Calculated properties

Calculations on Al8NAs4Sb3 [No. 156] with PBEsol yield an average volume per atom of 23.5 Å³/atom.

With PBE, we obtain for InGaPSb [No. 25] (remark: without LO-TO splitting) a highest Γ-point phonon frequency of 287 cm^-1.

Calculations on hexagonal boron nitride (-2.4% uniaxial deformation along [0001], cell otherwise fixed) with LDA yield a strain-induced change in total energy of 0.985 meV per atom and a uniaxial normal stress (compression negative) of -0.906 GPa.

With PBE+D3(BJ), we obtain for AlB3N4 [No. 44] (P = 8 GPa) a calculated band gap of 1.50 eV.

Calculations on TiSiO4 (titanium orthosilicate) [No. 216] with MACE-MPA-0 (machine-learned potential) yield a G_VRH of 26.73 GPa, a VRH-averaged elastic modulus E of 73.92 GPa, an elastic tensor component C11 of 127.2 GPa, an elastic tensor component C12 of 94.17 GPa, an elastic tensor component C44 of 36.91 GPa and a Poisson's ratio (Voigt–Reuss–Hill average) of 0.383.

With PBEsol, we obtain for Mg3Zn4O7 [No. 44] (+1.5% shear deformation between [010] and [100]) a calculated band gap of 1.57 eV.

Calculations on TiLi [No. 129] with PBE (remark: doubtful) yield a ⟨vF⟩ of 2.578 10⁵ m/s.

Calculations on a 2D slab of PdTe2 (palladium ditelluride) with LDA+SOC (remark: doubtful) yield a CBM effective mass of 0.43 m₀.

Calculations on RePtSb [No. 216] (with the lattice vectors of MnPtSb) with LDA (remark: doubtful) yield a lowest ω_opt(Γ) (< 0 if imaginary) of 95.26 cm^-1.

With PET-OMat-S (machine-learned potential), we obtain for CsTi2P2 [No. 139] a bulk modulus B of 31 GPa.

Calculations on Si5C7 [No. 38] (P = 1 GPa) with LDA yield an average volume per atom of 12.0 Å³/atom.

With r2SCAN, we obtain for KYZr2O6 [No. 123] a formation energy from the elements of -3.42 eV per atom.

Calculations on InAlO3 [No. 12] with vdW-DF-cx (remark: doubtful: it includes the strain energy of another functional's geometry) yield a formation energy from the elements of -2.32 eV per atom.

In the lab, VCo2Sn (Fm-3m) shows a saturation moment per atom of 0.302 μB (L2_1 Heusler). With WC, we obtain for full-Heusler VCo2Sn a magnetic moment of 0.75 μB per atom.

With GFN1-xTB (tight binding), we obtain for SnSi5 [No. 156] (with the lattice vectors of GeSi5) an elastic tensor component C44 of 25.38 GPa.

In the lab, unstrained NiO (NaCl type, rhombohedrally distorted, R-3m) shows an ordered moment of 1.8 μB (for Ni). With PBEsol, we obtain for NiO [R-3m] (+2% uniaxial strain along [11-20]) a maximum spin magnetic moment on a single atom of 1.267 Bohr magnetons, a strain-induced change in total energy of 1.860 meV per atom and a uniaxial normal stress (compression negative) of 3.526 GPa.

With PBEsol, we obtain for Cd4HgSe5 [No. 119] (under biaxial strain of +3% in the (100) plane) an average volume per atom of 29.3 Å³/atom.

With LAK, we obtain for HfTi3Si3Ge [No. 6] (remark: doubtful: it includes the strain energy of another functional's geometry) a formation energy from the elements of -0.66 eV per atom.

Calculations on Zn6GaAl3O12 [No. 8] (under biaxial strain of +1% in the (001) plane) with SevenNet-l3i5 (machine-learned potential) yield a strain-induced change in total energy of 1.459 meV per atom and a mean in-plane stress (negative in compression) of 2.123 GPa.

Calculations on TiNbMo2 [Imm2] (+0.8% biaxial strain in the (001) plane) with PBEsol yield an a of 3.182 Å, a b-axis length of 4.458 Å, a unit-cell edge length c of 9.020 Å, a crystal density of 8.636 g/cm^3, an average nearest-neighbour interatomic distance of 2.698 Å and a shortest Ti–neighbor distance in the first coordination shell of 2.740 Å.

With PBE, we obtain for Si2CO6 [No. 5] a lowest ω_opt(Γ) (< 0 if imaginary) of 125.9 cm^-1.

With PBEsol, we obtain for NaLiAs2Se4 [No. 8] (uniaxially strained by +1% along [010]) a CBM effective mass of 0.13 m₀.

With LDA, we obtain for HfZrAs3Se [No. 99] an elastic tensor component C33 of 251.0 GPa and an elastic tensor component C44 of 68.16 GPa.

With r2SCAN, we obtain for Si2GeSn [No. 156] a DOS within ~0.2 eV of EF of 0.172 states/eV per atom.